Simulation summary

1. rhombohedral LAO (space group R-3c, #167): DFT (r2SCAN) (remark: without LO-TO splitting) highest zone-center phonon frequency 767 cm⁻¹
2. Zr6Cu7Zn16 (space group Fm-3m): DFT (r2SCAN) ratio of the second-greatest to the greatest of the three principal plasma energies 1, share of sunlight that a flat surface absorbs 38 %, transmittance of daylight through a film 10 nm thick 23.3 %, plasmonic quality −ε1/ε2 at 555 nm 0.22, reflectance at 555 nm 57 %, contrast of the reflectance between polarisations at 555 nm 0 points
3. AgCuHgSnTe4 (space group I-4, #82), temperature: 300: hybrid DFT (HSE06) lattice thermal conductivity along c at 300 K by the Boltzmann equation in HSE06 1.60 W/(m K)
4. V2Si2O7 (space group Fd-3m, #227): r2SCAN+rVV10 shear modulus 181 GPa, Young's modulus 450 GPa
5. 24R-silicon carbide (space group R3m, #160): hybrid DFT (HSE06) calculated least direct gap 3.81 eV [measured: SiC (3C, F-43m): smallest direct gap 6.0 eV (298 K)]
6. Mg7SiN6 (space group Ibam, #72): DD-RSH-CAM calculated excess of the least direct gap over the band gap by DD-RSH-CAM 0.18 eV
7. D023 HfAl3 (space group I4/mmm), (112) surface: DFT (r2SCAN) work function 4.24 eV
8. monoclinic strontium aluminate: HSE06, with r2SCAN's spin-orbit correction calculated band gap in the photodiode 5.95 eV
9. rocksalt barium oxide: r2SCANh calculated least direct gap 3.11 eV, calculated band gap with spin-orbit coupling 3.07 eV, density 6.01 g/cm³, energy above competing phases -520 meV/atom [measured: smallest direct gap 3.98 eV (NaCl type, single crystal, 2 K, direct gap at X point), band gap 3.98 eV (NaCl structure, 2 K, direct, at X), density 5.992 g/cm³]
10. Ba2HfSnO6 (space group Fm-3m): DFT (r2SCAN) volume 14.3 Å³ per atom
11. Sr4In3Ge (space group Amm2, #38): DFT (r2SCAN) shear modulus 22 GPa, Young's modulus 55 GPa
12. InSiS3 (space group R-3, #148), temperature: 300: HSE06+D3 lattice thermal conductivity in its best direction at 300 K by the Boltzmann equation in HSE06 6.57 W/(m K), mean lattice thermal conductivity with one isotope of each element at 300 K by the Boltzmann equation in HSE06 5.32 W/(m K), share of the heat-carrying phonons' scattering that is by four-phonon collisions at 300 K by the Boltzmann equation in HSE06 5.9 %, free path beyond which half of the heat is carried at 300 K by the Boltzmann equation in HSE06 92.5 nm, lattice thermal conductivity along a at 300 K by the Boltzmann equation in HSE06 6.57 W/(m K), lattice thermal conductivity along b at 300 K by the Boltzmann equation in HSE06 6.57 W/(m K)
13. Zn2BeO3 (space group Imm2, #44), (1 3 2) slab: r2SCAN+rVV10 surface energy 1.38 J/m²
14. Ni2CuB (space group C2/m, #12), (1 1 2) slab, NM calculation: DFT (r2SCAN) surface energy 1.97 J/m²
15. coloradoite (mercury telluride), (1 0 0) slab: DFT (r2SCAN) surface energy 0.14 J/m²
16. SrCu2O2 (space group I4_1/amd, #141): Boltzmann equation in r2SCAN+U share of the lattice thermal conductivity that is tunnelling between modes at 300 K by the Boltzmann equation in r2SCAN+U 12.12 %, ratio of the best direction's lattice thermal conductivity to the worst's at 300 K by the Boltzmann equation in r2SCAN+U 1.09, lattice thermal conductivity in its worst direction at 300 K by the Boltzmann equation in r2SCAN+U 2.59 W/(m K), mean width of the phonons, as a share of their frequency, at 300 K by the Boltzmann equation in r2SCAN+U 4.85 %, mean lattice thermal conductivity at 300 K by the Boltzmann equation in r2SCAN+U 2.67 W/(m K)
17. C15 Laves phase BaRh2: DFT (r2SCAN) net magnetic moment 0.17 μB per atom
18. FeSi-type PdAl, (1 1 0) slab: DFT (r2SCAN) surface energy 1.84 J/m²
19. Tm5Rh4Ge10 (space group P4/mbm, #127): DFT (r2SCAN) formation energy -0.84 eV per atom
20. Sr4GeN4 (space group C2/c, #15): hybrid DFT (HSE06) calculated least direct gap 2.13 eV
21. famatinite-type Cu3AsSe4: r2SCAN+rVV10 bulk modulus 72 GPa
22. PbBi6O12 (space group R-3, #148), (14-50) slab: DFT (r2SCAN) (remark: perhaps lowered by a distortion) surface energy 0.26 J/m²
23. ordered In0.5Al0.5Sb (space group P-4m2, #115): G0W0@r2SCAN electrons' onset of fast impact ionisation by G0W0 4.58 eV, calculated band gap by G0W0, as the ionisation rates use it 1.32 eV, holes' onset of fast impact ionisation by G0W0 4.5 eV, lifetime of electrons 15 eV above the conduction bottom by G0W0 0.44 fs
24. LaMg2Bi2 (space group P-3m1, #164): Meep, on r2SCAN+rVV10 contrast of the mask's dense lines 92.9 %, mask's difference in best focus between two pitches 16.3 nm
25. ThFe2Ge2 (space group I4/mmm): DFT (r2SCAN) net magnetic moment 0.00 μB per atom
26. Ni2Bi3 (space group R-3c, #167): the RPA on the rivals' mixture (on r2SCAN's orbitals) energy above the rivals' mixture by the RPA -20 meV per atom
27. Y3CoO6 (space group Cmc21): Boltzmann equation in r2SCAN+U share of the lattice thermal conductivity that is tunnelling between modes at 300 K by the Boltzmann equation in r2SCAN+U 12.87 %, mean width of the phonons, as a share of their frequency, at 300 K by the Boltzmann equation in r2SCAN+U 2.63 %
28. TiV2 (space group I4/mmm, #139): DFT (r2SCAN) density 5.38 g/cm³, energy above competing phases -17 meV/atom, cohesive energy 4.69 eV/atom, states at Fermi level 1.02 per eV per atom
29. GdTeBr (space group Pmmn, #59): Meep, on r2SCAN with the gap of HSE06 wire-grid extinction ratio at 193 nm 36.7 dB, wire-grid transmittance at 193 nm 28 %
30. Hf2ZrGe2 (space group P4/mbm, #127): r2SCAN, for the best-conducting or the mean polarisation (remark: above a zero of ε1 at 1.16 eV that is too damped to count) energy of the lowest plasmon for the best-conducting or the mean polarisation 18.27 eV
31. InGa2AlO6 (space group C2/c), (110) surface: DFT (r2SCAN) surface energy 1.13 J/m²
32. MgGaF5 (space group P-1, #2): r2SCAN0 net magnetic moment 0.00 μB per atom